(001)-oriented Ga$_{2}$V$_{2}$Nb surface (space group #12), 14.5 Å film / DFT (r2SCAN) / computed band gap 0.0 eV
(10$\bar{1}$0)-oriented Pd$_{5}$Mo surface (space group #189), 8.3 Å film / N12 / average DOS within approximately ±0.2 eV of the Fermi level 1.050 states/eV per atom
AgCu4 (space group I4/mmm), Au substituting for Cu (next to 12 Cu), 1 in 20 / DFT (LDA) (remark: doubtful: it includes the strain energy of another functional's geometry) / substitution energy E$_{sub}$ -0.2 eV
RbScTe2 (space group P63/mmc) / DFT-PBEsol / C13 20.10 GPa / C33 59.37 GPa / C44 20.85 GPa / ν$_{H}$ 0.255 / polycrystalline longitudinal sound velocity 3.441 km/s / transverse elastic wave velocity in the polycrystal 1.973 km/s
Ga3Al3P4As2 (space group Pm), neutral Al vacancy (site 3 of 3), 24-atom cell / DFT (r2SCAN) / average outward relaxation of the first-neighbor shell around the defect 0.010 angstrom / maximum host-atom displacement 0.082 angstrom
CuIrTi$_{4}$, (110)-oriented film, about 8 Å thick, with Li for the outermost Cu / DFT-PBEsol / work function 3.9 eV
Na3LiB4C4 (space group P-6m2) / LAK / atomic volume 9 Å^3/atom
GaMn$_{2}$W (space group #225), neutral vacant Ga site, 32-atom cell, from the pure elements / DFT-PBEsol / E$_{form}$ 3.4 eV